| crystal | symmetry | method | remark | average volume per atom [Å³/atom] |
|---|---|---|---|---|
| orthorhombic ZnAg₅CuNi | Pmmm | DFT-r2SCAN | - | 15.3 |
| hexagonal Sn₃RuCoZr₃ | P-62c | DFT-PBEsol | - | 19.1 |
| monoclinic NbBa₂Li₃N₄ | C2/c | PET-MAD-S 1.6 (machine-learned potential) | - | 15.2 |
| YSc2Te4 | C2/m | DFT-PBEsol | - | 29.5 |
| tetragonal Co₂MnTi | P4/mmm | DFT-r2SCAN | doubtful | 12.5 |
| monoclinic ordered Cs₀.₅Rb₀.₅KPtTe₂ | C2 | DFT-r2SCAN | - | 35.2 |
| tetragonal ordered Hf₀.₅Zr₁.₅Au | P4mm | DFT-r2SCAN | - | 20.9 |
| tetragonal Pd₂Pt₂Co | I4/mmm | DFT-r2SCAN | - | 14.4 |